[transition-state theory on r2SCAN+rVV10] bare Ru(0001), tricarbonyl(trimethylenemethane)ruthenium adsorbed on a full inhibitor layer of pinacolborane (bound by HBpin → BC6H12O2* + ½ H2; 2.5 per nm²), 1.57 nm² cell (remark: not checked against measurements; with estimated vibrations): log10 of the molecular desorption rate constant in s⁻¹ at 150 °C = 12.9
[transition-state theory on rev-vdW-DF2//r2SCAN+rVV10] clean (111) facet of Cu, HfCl4 adsorbed on a full inhibitor layer of phenol (bound by phenol → C6H5O* + ½ H2; 4.7 per nm²), less one molecule per cell,, cell footprint 1.48 nm² (remark: not checked against measurements; the inhibitors move aside, over an unknown barrier; with estimated vibrations): log10 of the molecular desorption rate constant in s⁻¹ at 150 °C = 12.3
[transition-state theory on ωB97M-V//r2SCAN+rVV10] a-SiO2 with an OH site density of 4.1 sites/nm², dicarbonyl(methylcyclopentadienyl)(nitrosyl)molybdenum adsorbed on a full inhibitor layer of (dimethylamino)trimethylsilane (bound by SiMe3(NMe2) + H* → SiC3H9* + C2H7N; 2.8 per nm²), cell footprint 1.45 nm² (remark: not checked against measurements; one patch of a glass that a learned potential made; the slab has a lower form; with estimated vibrations): log10 of the molecular desorption rate constant in s⁻¹ at 150 °C = 11.2, log10 of the molecular desorption rate constant in s⁻¹ at 250 °C = 12.5
[transition-state theory on optB88-vdW//r2SCAN+rVV10] clean TiN(100), tricarbonyl(trimethylenemethane)ruthenium adsorbed on a full inhibitor layer of isopropanol (bound by iPrOH → C3H7O* + ½ H2; 5.0 per nm²), less one molecule per cell,, cell footprint 1.78 nm² (remark: not checked against measurements; its electronic state is in doubt; with estimated vibrations): log10 of the molecular desorption rate constant in s⁻¹ at 150 °C = 10.1, log10 of the molecular desorption rate constant in s⁻¹ at 250 °C = 11.6, log10 of the molecular desorption rate constant in s⁻¹ at 350 °C = 12.5
[transition-state theory on optB88-vdW//r2SCAN+rVV10] clean (110) facet of W, trichloro(cyclopentadienyl)hafnium adsorbed on a full inhibitor layer of butanethiol (bound by BuSH → C4H9S* + ½ H2; 6.1 per nm²), less one molecule per cell,, cell footprint 1.48 nm² (remark: not checked against measurements; the reference layer relaxed to a lower form; with estimated vibrations): log10 of the molecular desorption rate constant in s⁻¹ at 150 °C = 11.3, log10 of the molecular desorption rate constant in s⁻¹ at 250 °C = 12.5
[transition-state theory on optB88-vdW//r2SCAN+rVV10] hydroxylated monoclinic HfO2(-111), with 2.3 terminal OH and 2.3 bridging OH per nm², HfCl4 adsorbed on a full inhibitor layer of (dimethylamino)trimethylsilane (bound by SiMe3(NMe2) + H* → SiC3H9* + C2H7N; 3.1 per nm²), 1.31 nm² cell (remark: not checked against measurements; with estimated vibrations): log10 of the molecular desorption rate constant in s⁻¹ at 150 °C = 12.6
[transition-state theory on rev-vdW-DF2//r2SCAN+rVV10] non-crystalline Si3N4 with 4.3 surface NH2 and 4.3 surface NH per square nanometer, bis(ethylcyclopentadienyl)ruthenium adsorbed on a full inhibitor layer of pinacolborane (bound by HBpin + H* → BC6H12O2* + H2; 1.7 per nm²), cell footprint 1.16 nm² (remark: not checked against measurements; one patch of a glass that a learned potential made; the slab has a lower form; with estimated vibrations): log10 of the molecular desorption rate constant in s⁻¹ at 150 °C = 11.9